Q: What does PBEsol on HSE06 geometries give for the F-C pair (F_O–C_O) in monoclinic ZrO2 (space group P2_1/c) (charge 0, spin 1/2, on the O site with 4 Zr at a mean 2.21 Å and the O site with 3 Zr at a mean 2.09 Å, about C1 symmetry, nucleus: Zr with 6 O at 2.08 to 2.26 Å and 1 C at 2.27 Å, 2.27 Å from the atom with the most spin) (remark: this charge is never the stable one; the isotropic part lacks core polarization)?
A: The axial hyperfine parameter b of ⁹¹Zr (defined by A∥ = a + 2b) is -7.38 MHz.